First-principles data

## gaseous ZrFCl2, name: dichlorofluorozirconium
binary-encounter-Bethe (BEB) theory on Hartree-Fock orbitals with an ωB97M-V threshold results
remark: not checked against measurements; Hartree-Fock's electronic state may differ from DFT's
Maxwellian-averaged ionization rate coefficient at an electron temperature of 2 eV: 3e-16 m³/s
Maxwellian-averaged ionization rate coefficient at an electron temperature of 3 eV: 2.2e-15 m³/s
Maxwellian-averaged ionization rate coefficient at an electron temperature of 5 eV: 1.4e-14 m³/s
Maxwellian-averaged ionization rate coefficient at an electron temperature of 10 eV: 7.4e-14 m³/s

## gaseous CH2(SiMe3)2, name: bis(trimethylsilyl)methane
binary-encounter-Bethe (BEB) theory on Hartree-Fock orbitals with an ωB97M-V threshold results
remark: not checked against measurements
Maxwellian-averaged ionization rate coefficient at an electron temperature of 2 eV: 4.4e-16 m³/s
Maxwellian-averaged ionization rate coefficient at an electron temperature of 3 eV: 4.2e-15 m³/s
Maxwellian-averaged ionization rate coefficient at an electron temperature of 5 eV: 3.1e-14 m³/s
Maxwellian-averaged ionization rate coefficient at an electron temperature of 10 eV: 1.8e-13 m³/s

## gaseous SiH(OMe)2, name: hydridodimethoxosilicon
binary-encounter-Bethe (BEB) theory on Hartree-Fock orbitals with an ωB97M-V threshold results
remark: not checked against measurements
Maxwellian-averaged ionization rate coefficient at an electron temperature of 2 eV: 4.1e-16 m³/s
Maxwellian-averaged ionization rate coefficient at an electron temperature of 3 eV: 2.5e-15 m³/s
Maxwellian-averaged ionization rate coefficient at an electron temperature of 5 eV: 1.4e-14 m³/s
Maxwellian-averaged ionization rate coefficient at an electron temperature of 10 eV: 7.4e-14 m³/s

## gaseous NbS, name: niobium monosulfide
binary-encounter-Bethe (BEB) theory on Hartree-Fock orbitals with an ωB97M-V threshold results
remark: not checked against measurements; Hartree-Fock's electronic state may differ from DFT's
Maxwellian-averaged ionization rate coefficient at an electron temperature of 2 eV: 1.2e-15 m³/s
Maxwellian-averaged ionization rate coefficient at an electron temperature of 3 eV: 6.6e-15 m³/s
Maxwellian-averaged ionization rate coefficient at an electron temperature of 5 eV: 3e-14 m³/s
Maxwellian-averaged ionization rate coefficient at an electron temperature of 10 eV: 1.1e-13 m³/s

## gaseous FeBr(CO)4, name: bromotetracarbonyliron
binary-encounter-Bethe (BEB) theory on Hartree-Fock orbitals with an ωB97M-V threshold results
remark: not checked against measurements; Hartree-Fock's electronic state may differ from DFT's
Maxwellian-averaged ionization rate coefficient at an electron temperature of 2 eV: 3.9e-16 m³/s
Maxwellian-averaged ionization rate coefficient at an electron temperature of 3 eV: 2.8e-15 m³/s
Maxwellian-averaged ionization rate coefficient at an electron temperature of 5 eV: 1.8e-14 m³/s
Maxwellian-averaged ionization rate coefficient at an electron temperature of 10 eV: 9.4e-14 m³/s

## gaseous Si(NCO), name: (isocyanato)silicon
binary-encounter-Bethe (BEB) theory on Hartree-Fock orbitals with an ωB97M-V threshold results
remark: not checked against measurements
Maxwellian-averaged ionization rate coefficient at an electron temperature of 2 eV: 7.4e-16 m³/s
Maxwellian-averaged ionization rate coefficient at an electron temperature of 3 eV: 3.5e-15 m³/s
Maxwellian-averaged ionization rate coefficient at an electron temperature of 5 eV: 1.5e-14 m³/s
Maxwellian-averaged ionization rate coefficient at an electron temperature of 10 eV: 6.2e-14 m³/s

## gaseous Te(vinyl)Cl, name: chloro(vinyl)tellurium
binary-encounter-Bethe (BEB) theory on Hartree-Fock orbitals with an ωB97M-V threshold results
remark: not checked against measurements
Maxwellian-averaged ionization rate coefficient at an electron temperature of 2 eV: 6.8e-16 m³/s
Maxwellian-averaged ionization rate coefficient at an electron temperature of 3 eV: 4.3e-15 m³/s
Maxwellian-averaged ionization rate coefficient at an electron temperature of 5 eV: 2.3e-14 m³/s
Maxwellian-averaged ionization rate coefficient at an electron temperature of 10 eV: 1e-13 m³/s

## gaseous RuCl2Br, name: bromodichlororuthenium
binary-encounter-Bethe (BEB) theory on Hartree-Fock orbitals with an ωB97M-V threshold results
remark: not checked against measurements; Hartree-Fock's electronic state may differ from DFT's
Maxwellian-averaged ionization rate coefficient at an electron temperature of 2 eV: 2.5e-16 m³/s
Maxwellian-averaged ionization rate coefficient at an electron temperature of 3 eV: 2.4e-15 m³/s
Maxwellian-averaged ionization rate coefficient at an electron temperature of 5 eV: 1.7e-14 m³/s
Maxwellian-averaged ionization rate coefficient at an electron temperature of 10 eV: 9.5e-14 m³/s

## gaseous MoCl3(NEt2), name: trichloro(diethylamido)molybdenum
binary-encounter-Bethe (BEB) theory on Hartree-Fock orbitals with an ωB97M-V threshold results
remark: not checked against measurements; Hartree-Fock's electronic state may differ from DFT's
Maxwellian-averaged ionization rate coefficient at an electron temperature of 2 eV: 4.8e-16 m³/s
Maxwellian-averaged ionization rate coefficient at an electron temperature of 3 eV: 4.1e-15 m³/s
Maxwellian-averaged ionization rate coefficient at an electron temperature of 5 eV: 2.9e-14 m³/s
Maxwellian-averaged ionization rate coefficient at an electron temperature of 10 eV: 1.6e-13 m³/s

## gaseous SbCl5, name: antimony pentachloride
binary-encounter-Bethe (BEB) theory on Hartree-Fock orbitals with an ωB97M-V threshold results
remark: not checked against measurements
Maxwellian-averaged ionization rate coefficient at an electron temperature of 2 eV: 2.2e-16 m³/s
Maxwellian-averaged ionization rate coefficient at an electron temperature of 3 eV: 2.5e-15 m³/s
Maxwellian-averaged ionization rate coefficient at an electron temperature of 5 eV: 2e-14 m³/s
Maxwellian-averaged ionization rate coefficient at an electron temperature of 10 eV: 1.2e-13 m³/s

## gaseous InCl(NMe2), name: chloro(dimethylamido)indium
binary-encounter-Bethe (BEB) theory on Hartree-Fock orbitals with an ωB97M-V threshold results
remark: not checked against measurements
Maxwellian-averaged ionization rate coefficient at an electron temperature of 2 eV: 6.4e-16 m³/s
Maxwellian-averaged ionization rate coefficient at an electron temperature of 3 eV: 4.3e-15 m³/s
Maxwellian-averaged ionization rate coefficient at an electron temperature of 5 eV: 2.4e-14 m³/s
Maxwellian-averaged ionization rate coefficient at an electron temperature of 10 eV: 1.1e-13 m³/s

## gaseous BCl3(NHMe2), name: trichloro(dimethylamine)boron
binary-encounter-Bethe (BEB) theory on Hartree-Fock orbitals with an ωB97M-V threshold results
remark: not checked against measurements
Maxwellian-averaged ionization rate coefficient at an electron temperature of 2 eV: 3.2e-16 m³/s
Maxwellian-averaged ionization rate coefficient at an electron temperature of 3 eV: 3e-15 m³/s
Maxwellian-averaged ionization rate coefficient at an electron temperature of 5 eV: 2.2e-14 m³/s
Maxwellian-averaged ionization rate coefficient at an electron temperature of 10 eV: 1.2e-13 m³/s

## gaseous BCl(OMe), name: chloro(methoxo)boron
binary-encounter-Bethe (BEB) theory on Hartree-Fock orbitals with an ωB97M-V threshold results
remark: not checked against measurements
Maxwellian-averaged ionization rate coefficient at an electron temperature of 2 eV: 2.6e-16 m³/s
Maxwellian-averaged ionization rate coefficient at an electron temperature of 3 eV: 1.8e-15 m³/s
Maxwellian-averaged ionization rate coefficient at an electron temperature of 5 eV: 1.1e-14 m³/s
Maxwellian-averaged ionization rate coefficient at an electron temperature of 10 eV: 5.8e-14 m³/s

## gaseous TiF3(NMe2), name: (dimethylamido)trifluorotitanium
binary-encounter-Bethe (BEB) theory on Hartree-Fock orbitals with an ωB97M-V threshold results
remark: not checked against measurements; Hartree-Fock's electronic state may differ from DFT's
Maxwellian-averaged ionization rate coefficient at an electron temperature of 2 eV: 1.6e-16 m³/s
Maxwellian-averaged ionization rate coefficient at an electron temperature of 3 eV: 1.3e-15 m³/s
Maxwellian-averaged ionization rate coefficient at an electron temperature of 5 eV: 9.8e-15 m³/s
Maxwellian-averaged ionization rate coefficient at an electron temperature of 10 eV: 6.2e-14 m³/s

## gaseous Ga(O2CH)3, name: tris(formato)gallium
binary-encounter-Bethe (BEB) theory on Hartree-Fock orbitals with an ωB97M-V threshold results
remark: not checked against measurements
Maxwellian-averaged ionization rate coefficient at an electron temperature of 2 eV: 1e-16 m³/s
Maxwellian-averaged ionization rate coefficient at an electron temperature of 3 eV: 1.2e-15 m³/s
Maxwellian-averaged ionization rate coefficient at an electron temperature of 5 eV: 1.1e-14 m³/s
Maxwellian-averaged ionization rate coefficient at an electron temperature of 10 eV: 7.2e-14 m³/s

## gaseous GaMe2Cl, name: chlorodimethylgallium
binary-encounter-Bethe (BEB) theory on Hartree-Fock orbitals with an ωB97M-V threshold results
remark: not checked against measurements
Maxwellian-averaged ionization rate coefficient at an electron temperature of 2 eV: 2.3e-16 m³/s
Maxwellian-averaged ionization rate coefficient at an electron temperature of 3 eV: 2.1e-15 m³/s
Maxwellian-averaged ionization rate coefficient at an electron temperature of 5 eV: 1.5e-14 m³/s
Maxwellian-averaged ionization rate coefficient at an electron temperature of 10 eV: 8.1e-14 m³/s